Simulation summary

Formula  Case  Functional  Remark  Result
Si3N4/GaN (polar faces)  N atom (bonded to 2 Si at 1.74 to 1.75 Å and 1 Ga at 1.92 Å; 3.0 Å from the defect's centre; 1.1 Å into the amorphous Si3N4 from the interface at the Ga face (0001) of GaN) at an N vacancy (charge 0; spin moment 1 μB; 1.4 Å into the GaN from the interface at the Ga face (0001) of GaN) in a stack  PBEsol ΔSCF on HSE06 geometries  atoms' shifts narrowly missed their lab check; one small model of the interface; includes this model's interface dipole  N 1s core-level shift in the initial-state approximation, relative to the average for atoms inside the GaN in the absence of the defect -0.58 eV; final-state contribution to the N 1s binding-energy shift relative to the mean line inside defect-free GaN 0.34 eV
clean Si(100)-p(2×2) with buckled dimers  N atom (bonded to 2 N) of intact adsorbed benzotriazole, adsorption density 0.85 nm⁻²  r²SCAN ΔSCF on r²SCAN+rVV10 geometries  not checked against measurements  initial-state part of the N 1s shift (relative to N bonded to 2 N in gaseous benzotriazole) 1.87 eV
bare TiN(100)  N atom (bonded to 2 C and Hf, and to Ti of the surface; N-C 1.46 to 1.47 Å, N-Hf 2.29 Å, N-surface Ti 2.28 Å; one of 2 alike) of intact adsorbed HfCp(NMe2)3, coverage 0.86 per nm²  r²SCAN ΔSCF on r²SCAN+rVV10 geometries  its lab check passed, but had no case like this  N 1s CLS in the initial-state approximation, relative to the substrate peak 0.80 eV
SiO2/Si3N4  N atom (bonded to 3 Si at 1.70 to 1.79 Å; 3.3 Å from the defect's centre; 3.7 Å into the amorphous Si3N4 from the interface) at an N vacancy (charge 0; spin moment 1 μB; 5.8 Å into the amorphous Si3N4 from the interface) in a stack  PBEsol ΔSCF on HSE06 geometries  atoms' shifts narrowly missed their lab check; one small model of the interface; atoms move off their sites  initial-state contribution to the N 1s core-level shift relative to the mean line position inside defect-free amorphous Si3N4 -0.26 eV; final-state term in ΔEB(N 1s), taking the interior mean of the defect-free amorphous Si3N4 as zero -0.03 eV
hydrogen-passivated Si0.5Ge0.5(100)-2×1 surface (one H on each dimer atom)  N atom (bonded to 3 C; one of 2 alike) of intact adsorbed 1,3-dimethylimidazol-2-ylidene, adsorption density 0.82 nm⁻²  r²SCAN ΔSCF on r²SCAN+rVV10 geometries  not checked against measurements; one random arrangement of the alloy; at best metastable, as a reacted form is lower; a bond of the surface opens  initial-state part of the N 1s shift (relative to N bonded to 3 C in gaseous IMe) 2.75 eV
dehydrated a-SiO2 surface carrying free OH groups (1.4 per nm²) alongside strained, exposed Si atoms  N atom (bonded to H, C and N) of intact adsorbed 1,2,4-triazole, adsorption density 0.69 nm⁻²  r²SCAN ΔSCF on r²SCAN+rVV10 geometries  not checked against measurements; one small patch, and a learned potential made the glass; the surface is metastable, as it has a lower form  initial-state part of the N 1s shift (relative to N bonded to H, C and N in gaseous triazole) 2.30 eV
Ru(0001)-(2×2) with 0.25 ML of O in hcp sites  N atom (bonded to 2 C and Si) of intact adsorbed SiH3(NiPr2), adsorption density 0.99 nm⁻²  r²SCAN ΔSCF on r²SCAN+rVV10 geometries  not checked against measurements; at best metastable, as a reacted form is lower  initial-state part of the N 1s shift (relative to N bonded to 2 C and Si in gaseous SiH3(NiPr2), after adding the adsorbate-free surface's work function) 1.40 eV
bare Mo(110)  N atom (in C8H24N4Ta; bonded to 2 C and Ta) of the adsorbed product of the step Ta(NMe2)5 → Ta(NMe2)4* + NMe2*, coverage 0.89 per nm²  r²SCAN ΔSCF on r²SCAN+rVV10 geometries  not checked against measurements; the product may have lower forms  initial-state part of the N 1s shift (relative to N bonded to 2 C and Ta in gaseous Ta(NMe2)5, the mean over its unlike such atoms, after adding the adsorbate-free surface's work function) 2.06 eV
a-HfO2 with OH coverage of 6.7 nm⁻²  N atom (bonded to N and O) of intact adsorbed N2O, adsorption density 0.84 nm⁻²  r²SCAN ΔSCF on r²SCAN+rVV10 geometries  not checked against measurements; one small patch, and a learned potential made the glass; functionals disagree widely  initial-state part of the N 1s shift (relative to N bonded to N and O in gaseous N2O) 0.29 eV
bare W(110) slab  N atom (in C4H12N2Sn; bonded to 2 C and Sn) of reacted Sn(NMe2)4 (split into C4H12N2Sn (on W) and 2 × C2H6N (on W)), adsorption density 0.88 nm⁻²  r²SCAN ΔSCF on r²SCAN+rVV10 geometries  not checked against measurements; other products may be lower  N 1s initial-state CLS (vs. N bonded to 2 C and Sn in gas-phase TDMASn, adsorbate-free surface work function added) 1.56 eV
CoSi2(111) (bare, Si-Co-Si termination)  N atom (bonded to 2 C and Zr) of intact adsorbed Zr(NMe2)4, adsorption density 0.91 nm⁻²  r²SCAN ΔSCF on r²SCAN+rVV10 geometries  not checked against measurements  initial-state part of the N 1s shift (relative to N bonded to 2 C and Zr in gaseous Zr(NMe2)4, after adding the adsorbate-free surface's work function) 2.16 eV
distorted cubic TaN(100) without adsorbates  N atom (bonded to 2 C and Si, and to Ta of the surface; one of 2 alike) of intact adsorbed SiMe2(NMe2)2, adsorption density 0.65 nm⁻²  r²SCAN ΔSCF on r²SCAN+rVV10 geometries  its lab check passed, but had no case like this; the thin slab distorts; the surface is metastable, as it has a lower form; partly dissociated, with a bond stretched by over 18%; the slab is probably too thin, so it may be 0.4 eV off  N 1s CLS in the initial-state approximation, relative to the substrate peak -0.42 eV
amorphous Si3N4 bearing 4.3 NH2 groups and 4.3 NH groups per square nanometer  N atom (bonded to 2 C, and to Si of the surface) of intact adsorbed pyridine, adsorption density 0.86 nm⁻²  r²SCAN ΔSCF on r²SCAN+rVV10 geometries  not checked against measurements; one small patch, and a learned potential made the glass; the surface is metastable, as it has a lower form  initial-state part of the N 1s shift (relative to N bonded to 2 C in gaseous pyridine) 1.09 eV
c-BN  B_N, charge +2, atom: N with 4 B at 1.49 to 1.64 Å, 2.5 Å from the defect  r²SCAN ΔSCF  such values missed their lab check  N 1s initial-state CLS vs. defect-free bulk 1.84 eV
bare Ir(111) slab  N atom (in C6H18HfN3; bonded to 2 C and Hf) of the adsorbed product of the step Hf(NMe2)4 → Hf(NMe2)3* + NMe2*, adsorption density 0.98 nm⁻²  r²SCAN ΔSCF on r²SCAN+rVV10 geometries  not checked against measurements; the product may have lower forms  initial-state term of the nitrogen 1s core-level shift (CLS) after adding the adsorbate-free surface's work function, taking nitrogen bonded to 2 C and Hf in an isolated Hf[N(CH₃)₂]₄ molecule as zero 2.17 eV
clean (0001) face of Al2O3 in the alpha phase  N atom (bonded to C and W) of intact adsorbed W(NtBu)2(NMe2)2, adsorption density 0.73 nm⁻²  r²SCAN ΔSCF on r²SCAN+rVV10 geometries  not checked against measurements  initial-state part of the N 1s shift (relative to N bonded to C and W in gaseous W(NtBu)2(NMe2)2) 2.32 eV